DFT results

At the HSE level, In$_2$HfBr$_6$ (#12) (remark: doubtful: it includes the strain energy of another functional's geometry) shows a formation energy from the elements of -1.28 eV atom⁻¹. According to r²SCAN, Rh$_2$Al$_3$ (#164) has a formation energy from the elements of -0.89 eV atom⁻¹. At the r²SCAN level, BaTa$_2$O$_6$ (#55) shows a formation energy from the elements of -3.28 eV atom⁻¹. At the r2SCAN+D3(BJ)-ATM level, Cs$_4$H$_4$SeS$_3$ (#8) (remark: doubtful: it includes the strain energy of another functional's geometry) shows a formation energy from the elements of -0.94 eV atom⁻¹. At the r²SCAN level, W2Mo4Co3Ru (Amm2) shows a formation energy from the elements of 0.12 eV atom⁻¹. At the AM05 level, ZrMo$_3$CN$_3$ (#156) (remark: doubtful: it includes the strain energy of another functional's geometry) shows a formation energy from the elements of -0.64 eV atom⁻¹. At the r²SCAN level, MgSc$_2$O$_4$ (#74) shows a formation energy from the elements of -3.54 eV atom⁻¹. At the TM level, A15 V3Sn (Pm-3n) shows a formation energy from the elements of -0.19 eV atom⁻¹. Experimentally, it has a formation enthalpy of -66.9 kJ/mol (cubic, 298 K).